Computed values

| compound | symmetry | case | theory | remark | result | observed |
|---|---|---|---|---|---|---|
| orpiment (As2S3) | P21/c | - | r2SCAN+D4 | - | density ρ 3.41 g cm⁻³; formation energy with respect to competing phases -24 meV per atom | density = 3.43 g/cm³ (orpiment, 298 K) |
| La7CrNb24O72 | P1 | - | DFT (r2SCAN) | the magnetic order is undecided | largest atomic magnetic moment 2.32 μB; magnetization 0.02 T | - |
| ZrNa2Cl6 | R-3 | - | HSE06+D3 | - | net magnetic moment μ 0.00 Bohr magnetons per atom | - |
| CdMg3Te4 | P-43m | Ag interstitial (Ag_{i}) | the study of a defect (r2SCAN+rVV10, against HSE06's band edges) | - | mid-gap defect formation energy in the most favourable chemical-potential limit 0.87 eV; ΔE_f of the interstitial (E_F at mid-gap, μ of the pure element) 0.87 eV | - |